Calculated properties

Crystal	Symmetry	System	Theory	Remark	Result
Ta-Be-Co compound Ta$_2$BeCo$_3$	R$\bar{3}$m	-	MACE-MPA-0 (machine-learned potential)	-	Voigt–Reuss–Hill shear modulus 79.51 GPa; Young's modulus (Voigt–Reuss–Hill average) 211.7 GPa; elastic stiffness constant C$_{11}$ 349.8 GPa; elastic stiffness constant C$_{12}$ 154.2 GPa; elastic stiffness constant C$_{13}$ 137.4 GPa; elastic stiffness constant C$_{33}$ 327.1 GPa
W-Hg compound W$_8$Hg	I4/mmm	uniaxial strain ∥ [001]: +2.4%	DFT (r2SCAN)	without LO-TO splitting	highest-frequency Γ mode without LO–TO splitting 213 cm^-1
Si4C3Ge	I-42m	-	PET-MAD-S 1.6 (machine-learned potential)	-	average volume per atom 12 A^3/atom
copper silicide (Cu$_4$Si)	I$\bar{4}$2m	-	DFT (r2SCAN)	-	average volume per atom 13 A^3/atom
strontium palladium oxide (SrPdO$_3$)	P6$_3$22	-	SCAN+rVV10	-	formation energy per atom -1.8 eV/atom
calcium bismuth iodide (Ca$_2$BiI)	R$\bar{3}$m	-	GW (G0W0@r2SCAN)	-	calculated band gap E$_g$ 2.0 eV
AgNCO	Cmcm	biaxial ε$_∥$ = +2%, (100) plane	HSE06+D3	doubtful: it relaxed to a cell whose proportions differ from the given one's by over 8%	average volume per atom 16 A^3/atom
ordered Mg$_{0.8}$Zn$_{0.2}$O	I4/m	-	DFT-PBEsol	-	bulk modulus B$_0$ 163 GPa